First-principles data

When Fe2RhO6 (P42/mnm, No. 136) is calculated with r²SCAN+U, the resistivity × MFP, worst axis is 88.9 ×10⁻¹⁶ Ω m² and the current spin polarisation P is 100 %.
When La4Cu2N (C2/m, No. 12) is calculated with DFT-r2SCAN, the magnetization is 0.076 T and the DOS spin polarization at EF is -6 %.
We ran DFT-r2SCAN on Ta2Ru3 (I4/mmm, No. 139) (remark: metallic, and in good metals electrons carry most of the heat) and found that its Pugh's ratio B/G is 2.79, its P-wave velocity VP is 5.14 km/s, its shear sound velocity is 2.53 km/s, its average sound speed v_avg is 2.84 km/s, its θD is 339 K and its κL,min is 0.91 W/m·K.
When EuSn (Cmcm, No. 63) is calculated with DFT-r2SCAN, the stiffness coefficient c44 is 16.8 GPa, the stiffness coefficient c55 is 44.3 GPa and the stiffness coefficient c66 is 16.0 GPa.
We ran DFT-r2SCAN on SrMg9Al3 (C2/m, No. 12) and found that its Im ε_inter at ħω = 0.5 eV is 123, its Im ε_inter at ħω = 0.75 eV is 94, its Im ε_inter at ħω = 1 eV is 67, its Im ε_inter at ħω = 1.25 eV is 51, its Im ε_inter at ħω = 1.5 eV is 40 and its Im ε_inter at ħω = 2 eV is 20.
We ran DFT-r2SCAN on the 193Ir Mössbauer parameters of RhIr2Al3 (P4/mmm, No. 123) and found that its isomer shift (IS) at the Ir site relative to Ir metal is -0.51 mm/s.
We ran DFT-r2SCAN on TlH2F3 (C2/c, No. 15) and found that its energy above hull (E_hull) is 2 meV per atom, its cohesive energy per atom is 3.35 eV/atom, its density ρ is 5.64 g/cm3 and its formation energy E_f calculated with spin–orbit coupling (SOC) is -1.755 eV/atom.
We ran DFT-r2SCAN on NaRhSeS (R3m, No. 160) and found that its Rh–S nearest-neighbor distance is 2.43 Å, its Rh–Se nearest-neighbor distance is 2.49 Å and its Na–S nearest-neighbor distance is 2.87 Å.